{"formula": "B replacing the dangling-bond Ge (backed by two Ge and one O) near HfO2 on Ge(001)", "case": "d = 0.3 Å into Ge, interface 2: lower Ge(001)/HfO2", "xc": "DFT (r2SCAN)", "remark": "one site in one model; one charge is only metastable; the same calculation in HSE06 missed its lab check", "thermodynamic transition level ε(0/-1) relative to the Ge valence band maximum [eV]": 2.42, "thermodynamic transition level ε(0/-2) relative to the Ge valence band maximum [eV]": 1.57, "thermodynamic transition level ε(-1/-2) relative to the Ge valence band maximum [eV]": 0.71}
{"formula": "oxygen vacancy (V_O) in the vicinity of the GeO2/Ge(111) interface", "case": "d = 1.4 Å from interface 1 into a-GeO2, local coordination 2 × Ge", "xc": "HISS", "remark": "one site in one model; one charge is only metastable; the same calculation in HSE06 missed its lab check", "thermodynamic transition level ε(+2/0) relative to the Ge valence band maximum [eV]": -0.74}
{"formula": "interstitial hydrogen near the interface between Al2O3 and Ge(001)", "case": "3.9 Å deep in the Ge from interface 1, upper Ge(001) surface facing Al2O3, bonds to 2 Ge at charge +1 vs. 1 Ge at charge -1", "xc": "hybrid DFT (HSE06)", "remark": "one site in one model; this method missed its lab check", "thermodynamic transition level ε(+1/-1) relative to the Ge valence band maximum [eV]": 0.35, "separation of the Ge conduction-band bottom from the +1/-1 charge-state transition level, E_CBM − ε [eV]": 0.32, "thermodynamic charge-state transition energy (+1/-1) measured from the valence band top of amorphous Al2O3 [eV]": 2.63, "CTL (+1/-1) depth below the a-Al2O3 CBM [eV]": 2.81}
{"formula": "interstitial H near the interface of pseudomorphic Ge on Si(001)", "case": "5.8 Å into the Ge from interface 1, bonded to 2 Ge at charge +1, bonded to 1 Ge at charge -1", "xc": "HISS", "remark": "one site in one model; the same calculation in HSE06 missed its lab check", "thermodynamic transition level ε(+1/-1) relative to the Ge valence band maximum [eV]": 0.22}